DFT results

When InGaAsSb (space group P-4m2) is calculated with DFT-PBEsol, the formation enthalpy is -0.13 eV per atom.

We ran AM05 on HfCuAg (space group I4mm) and found that its formation enthalpy is -0.06 eV per atom.

When Cu2Sb-type MnAlGe (space group P4/nmm) is calculated with hybrid DFT (HSE06), the total magnetic moment per atom is 1.19 μB per atom. Measurements on it find a saturation moment per atom of 0.567 μB (Cu2Sb type).

When InAlMo2O8 (space group P-3m1) (+1% biaxial strain in the (0001) plane) is calculated with PET-OMAD-S (machine-learned potential), the strain-induced change in total energy is 1.615 meV/atom and the half-trace of the in-plane stress tensor (compression negative) is 1.603 GPa.

We ran PET-OMAD-S (machine-learned potential) on SrAl2Te4 (space group P4/nbm) (remark: without LO-TO splitting) and found that its ω_max(Γ) is 354 1/cm.

When Pb4MgSe4Te (space group Imm2) (on the lattice of Hg4MgSe4Te) is calculated with DFT (r2SCAN), the N(E) within ~0.2 eV of EF is 0.072 states/eV per atom.

When SrCuZn2In (space group Imm2) is calculated with DFT-PBEsol, the volume per atom is 20.5 A^3/atom.

We ran DFT-PBEsol on ZrTa2Rh9 (space group P-3m1) (-1% uniaxial strain along [11-20]) and found that its lowest optical-branch frequency at the BZ center (negative for an imaginary mode) is 101.2 1/cm.

When HfTiRuN3 (space group I4mm) (on the lattice of HfTiNbN3) is calculated with DFT (r2SCAN), the ρ0 × λ (∥ c) is 65.01 10⁻¹⁶ Ω m².

We ran DFT (LDA) on NbIr3 (space group Pm-3m) (at 2 GPa) and found that its N(E) within ~0.2 eV of EF is 0.403 states/eV per atom and its average vF is 6.038 10⁵ m/s.

When IrSnTe4 (space group C2/m) (+4.5% uniaxial strain along [001]) is calculated with DFT-PBEsol, the N(E) within ~0.2 eV of EF is 0.438 states/eV per atom, the strain-induced change in total energy is 13.57 meV/atom and the longitudinal stress in uniaxial tension (+) or compression (−) is 3.450 GPa.

When Ti3Ru (space group Cmcm) is calculated with MACE-MPA-0 (machine-learned potential), the bulk modulus B0 is 150 GPa.